MgTi2FeIr2Ga2 (P-4m2) was studied in DFT-r2SCAN, where its DOS at EF equals 0.46 per eV per atom.